First-principles data

triclinic La2Y3Mg (P-1) / DFT-r2SCAN / unscreened plasma frequency: 1.85 eV / root-mean-square Fermi velocity: 1.90 ×10⁵ m/s / ρλ: 30.1 ×10⁻¹⁶ Ω m² / plasma frequency along the direction where it is lowest: 1.59 eV / Drude plasma energy (maximum over directions): 1.99 eV / ρ0λ along the best axis: 26.4 ×10⁻¹⁶ Ω m²
MgCoSn3 (C2/m) / DFT-r2SCAN / unscreened plasma frequency: 3.04 eV / root-mean-square Fermi velocity: 4.67 ×10⁵ m/s / ρλ: 26.5 ×10⁻¹⁶ Ω m² / plasma frequency along the direction where it is lowest: 2.65 eV / Drude plasma energy (maximum over directions): 3.35 eV / ρ0λ along the best axis: 21.0 ×10⁻¹⁶ Ω m²